Calculated properties

- InGa5Bi6 (P3m1): DFT-r2SCAN formation energy per atom -0.02 eV per atom
- Hg7S2Se3Te2 (R3m): DFT-PBEsol bulk modulus 49 GPa
- MgYScAu₂ (No. 119): DFT-PBEsol (remark: without LO-TO splitting) highest-frequency Γ mode without LO–TO splitting 324 cm^-1
- LiFePb₂O₆ (No. 146): DFT-r2SCAN unit-cell edge length a 5.358 Å, c 13.81 Å, crystal density 8.319 g/cm^3, average nearest-neighbor distance 1.952 Å
- Li₂SiSe₃ (No. 9): DFT-HSE06 computed band gap 3.58 eV
- MgNbPt₂ (No. 123): PET-OMat-S (machine-learned potential) elastic constant C44 108.8 GPa, VRH Poisson's ratio 0.272, polycrystalline longitudinal elastic wave velocity vl 4.565 km/s, transverse sound velocity vt of the polycrystalline aggregate 2.557 km/s, Debye temperature ΘD from the average sound velocity 335.0 K
- Mg₃Cd₃S₄Se₂ (No. 99): DFT-PBEsol Debye temperature ΘD from the average sound velocity 358.2 K
- SrCo₃Ga₂ (No. 191): DFT-HSE06 (remark: doubtful) formation energy per atom -0.24 eV per atom
- Cd6Se4TeS (Cm): Stillinger-Weber (force field) lowest zone-centre optic mode frequency (negative when imaginary) 58.31 cm^-1
- Heusler TiNi₂In: DFT-PBEsol V/N 13.8 A^3/atom
- MoSTe (No. 12), on the lattice of HfSTe: rVV10 magnetization M 0.52 μB per atom
- ordered Mg₀.₅Zn₀.₅Se₀.₇₅Te₀.₂₅ (No. 5): DFT-PBEsol crystal density 4.396 g/cm^3, average nearest-neighbor distance 2.501 Å, unit-cell edge length a 13.06 Å, unit-cell edge length b 5.931 Å, c 5.922 Å, conventional unit cell angle β 116.4 °